Computed values

Calculations on an In atom (bonded to 5 O; to 4 O without the defect; 3.44 Å from the defect) at interstitial H (charge +1; as a hydroxyl; nearest metals In at 2.5 Å, Zn at 2.5 Å, Zn at 2.5 Å, Ga at 2.7 Å and Ga at 3.0 Å) in amorphous In-Ga-Zn oxide (In:Ga:Zn = 3:1:2) with LAK on r²SCAN geometries (remark: such values missed their lab check, which had only other elements; a learned potential made the glass) yield a quadrupole coupling C_Q of ¹¹⁵In of 165 MHz.
With LAK on r²SCAN geometries, we obtain for an In atom (bonded to 5 O at 2.10 to 2.19 Å) in amorphous In-Ga-Zn oxide (In:Ga:Zn = 10:1:1) (defect-free, quenched sample 1) (remark: such values missed their lab check, which had only other elements; a learned potential made the glass) a quadrupole coupling C_Q of ¹¹⁵In of 192 MHz.
With LAK on r²SCAN geometries, we obtain for an In atom (bonded to 6 O at 2.13 to 2.18 Å) in amorphous In2O3 (defect-free, quenched sample 1) (remark: such values missed their lab check, which had only other elements; a learned potential made the glass) a quadrupole coupling C_Q of ¹¹⁵In of -111 MHz.
With HSE06 on r²SCAN geometries, we obtain for an In atom (bonded to 6 O at 2.11 to 2.35 Å) in a-In–Ga–Zn–O with cation ratio In:Ga:Zn = 2:1:2 (defect-free, quenched sample 4) (remark: such values missed their lab check, which had only other elements; a learned potential made the glass; the sign means little, as η is near 1) a quadrupole coupling C_Q of ¹¹⁵In of 80 MHz.
With DFT (r2SCAN), we obtain for an In atom (bonded to 5 O at 2.07 to 2.15 Å) in amorphous oxide of In and Zn in the atomic ratio 1:5 (defect-free, quenched sample 2) (remark: such values missed their lab check, which had only other elements; a learned potential made the glass) a quadrupole coupling C_Q of ¹¹⁵In of 120 MHz and a field-gradient asymmetry η of 0.58.
Calculations on an In atom (bonded to 5 O and 1 H; to 6 O without the defect; 2.05 Å from the defect) at interstitial H (charge -1; as H on metal; nearest metals In at 1.8 Å, In at 2.0 Å, Ga at 3.3 Å, Ga at 3.4 Å and Ga at 3.5 Å) in amorphous In-Ga oxide (In:Ga = 3:1) with DFT (r2SCAN) (remark: such values missed their lab check, which had only other elements; a learned potential made the glass; usually not the lowest form at this charge; includes a lasting rearrangement of the glass) yield a quadrupole coupling C_Q of ¹¹⁵In of -132 MHz and a field-gradient asymmetry η of 0.85.
With LAK on r²SCAN geometries, we obtain for an In atom (bonded to 6 O; 3.54 Å from the defect) at interstitial H (charge -1; as H on metal; nearest metals In at 1.9 Å, In at 2.0 Å, Ga at 3.2 Å, Ga at 3.3 Å and In at 3.3 Å) in a-In–Ga–Zn–O with cation ratio In:Ga:Zn = 2:1:1 (remark: such values missed their lab check, which had only other elements; a learned potential made the glass; usually not the lowest form at this charge) a quadrupole coupling C_Q of ¹¹⁵In of 117 MHz.
With LAK on r²SCAN geometries, we obtain for an In atom (bonded to 5 O at 2.05 to 2.19 Å) in amorphous InGaZnO4 (defect-free, quenched sample 3) (remark: such values missed their lab check, which had only other elements; a learned potential made the glass; the sign means little, as η is near 1) a quadrupole coupling C_Q of ¹¹⁵In of 114 MHz.
With r²SCAN with semicore states, we obtain for an In atom (bonded to 6 O at 2.11 to 2.35 Å) in a-In–Ga–Zn–O with cation ratio In:Ga:Zn = 3:1:1 (defect-free, quenched sample 3) (remark: such values missed their lab check, which had only other elements; a learned potential made the glass) a quadrupole coupling C_Q of ¹¹⁵In of 182 MHz.
Calculations on an In atom (bonded to 5 O and 1 H; to 5 O without the defect; 2.16 Å from the defect) at an O vacancy holding one H (charge +1; as H on metal; the missing O was bonded to 1 In, 1 Ga and 1 Zn; nearest metals Ga at 2.0 Å, Zn at 2.0 Å, In at 2.2 Å, In at 3.2 Å and In at 3.3 Å) in a-In–Ga–Zn–O with cation ratio In:Ga:Zn = 4:2:3 with DFT (r2SCAN) (remark: such values missed their lab check, which had only other elements; a learned potential made the glass; includes a lasting rearrangement of the glass) yield a quadrupole coupling C_Q of ¹¹⁵In of -213 MHz and a field-gradient asymmetry η of 0.47.
Calculations on an In atom (bonded to 5 O; to 6 O without the defect; 2.17 Å from the defect) at an O vacancy (charge 0; the missing O was bonded to 4 In; nearest metals In at 1.9 Å, In at 2.1 Å, In at 2.2 Å, In at 2.6 Å and In at 3.6 Å) in amorphous oxide of In and Ga in the atomic ratio 2:1 with LAK on r²SCAN geometries (remark: such values missed their lab check, which had only other elements; a learned potential made the glass; it may ionize in a larger cell) yield a quadrupole coupling C_Q of ¹¹⁵In of 257 MHz.
With LAK on r²SCAN geometries, we obtain for an In atom (neighbours O at 2.05, 2.06, 2.08 and 2.11 Å; nearest metal Zn at 3.10 Å; 3.49 Å from the defect) at interstitial H (charge +1; as a hydroxyl; nearest metals Zn at 2.5 Å, In at 2.7 Å, Zn at 2.8 Å, Ga at 3.0 Å and Zn at 3.0 Å) in a-In–Ga–Zn–O with cation ratio In:Ga:Zn = 1:3:2 (remark: such values missed their lab check, which had only other elements; a learned potential made the glass) a quadrupole coupling C_Q of ¹¹⁵In of 289 MHz and a field-gradient asymmetry η of 0.18.